First-principles data

Si(100)-(2×1) with every dimer capped by one NH2 and one H, the NH2 groups aligned on one side of the row, Cl atom (bonded to B; one of 3 alike) of intact adsorbed BCl3, coverage 0.85 × 10¹⁴ cm⁻² by r2SCAN+rVV10 -> bond distance R(Cl–B) 1.85 Å, height z (z = 0 at the top heavy atom of the adsorbate-free surface) 0.2 Å
bare Mo(110), Cl atom (in BCl; bonded to B) of reacted BCl3 (split into BCl (on Mo) and 2 × Cl (on Mo)), coverage 0.89 per nm² by r2SCAN+rVV10 (remark: other products may be lower) -> bond distance R(Cl–B) 1.77 Å, height z (z = 0 at the top heavy atom of the adsorbate-free surface) 3.3 Å
AlN(10-10) (clean surface), Cl atom (in BCl2; bonded to B, and to Al of the surface) of reacted BCl3 (split into BCl2 (on Al and N) and Cl (on Al)), coverage 1.08 × 10¹⁴ cm⁻² by r2SCAN+rVV10 (remark: other products may be lower) -> bond distance R(Cl–B) 1.82 Å, Cl–Al bond length to the surface 2.52 Å, height z (z = 0 at the top heavy atom of the adsorbate-free surface) 2.4 Å
bare Cu(111), Cl atom (bonded to B) of intact adsorbed BCl2, coverage 1.14 per nm² by r2SCAN+rVV10 -> bond distance R(Cl–B) 1.80 Å, height z (z = 0 at the top heavy atom of the adsorbate-free surface) 2.7 Å